HSE06 run on baddeleyite-type HfO₂, Hfᵢ, charge +1, spin 1/2, about C1 symmetry, nucleus: O with 4 Hf at 2.11 to 2.25 Å, 3.35 Å from the atom with the most spin finished: principal ¹⁷O hyperfine value (smallest in size) = -11.4 MHz, principal ¹⁷O hyperfine value (middle in size) = -11.6 MHz, principal ¹⁷O hyperfine value (largest in size) = -21.3 MHz, core-polarization part of the isotropic ¹⁷O hyperfine coupling = 2.02 MHz
a collision-limit estimate on ωB97M-V//PBE0-D3(BJ) run on gas-phase reaction [Hf(SiH3)4]2 → 2 Hf(SiH3)4 (remark: not checked against measurements) finished: log10 of an upper bound on the high-pressure rate constant in s⁻¹ (200 °C) = -22.8, log10 of an upper bound on the high-pressure rate constant in s⁻¹ (300 °C) = -14.4, log10 of an upper bound on the high-pressure rate constant in s⁻¹ (400 °C) = -8.6
LDA on rescaled PBEsol geometries run on RuAl intermetallic (Pm3̄m, no. 221), (3 3 1̄)-oriented surface, vicinal of (110), no reconstruction, lowest-energy step termination at mid-range μ in PBEsol, lowest CN = 7 (Al), Al step excess of +0.5 atoms per period over bulk and terrace contributions (remark: not checked against measurements) finished: surface energy (chemical potentials midway between the pure elements' limits) = 2.61 J/m²
DLPNO-CCSD(T)/CBS//B3LYP-D4 plus ωB97M-V/SMD solvation run on the aqueous cleavage of the Si-O bond of SiF3-OH by water, 3 further explicit waters, in pure water, associative path (remark: this method missed its lab check) finished: Gibbs energy of the reactant complex relative to the separated reactants (25 °C) = 14.3 kJ/mol, Gibbs energy of the first transition state relative to the separated reactants (Si-O forms, 25 °C) = 16.7 kJ/mol, Gibbs energy of the first intermediate relative to the separated reactants (adduct, 25 °C) = 14.6 kJ/mol, Gibbs energy of the second intermediate relative to the separated reactants (adduct, 25 °C) = 20.2 kJ/mol, Gibbs energy of the third transition state relative to the separated reactants (H transfer, 25 °C) = 20.0 kJ/mol, Gibbs energy of the third intermediate relative to the separated reactants (adduct, 25 °C) = 17.0 kJ/mol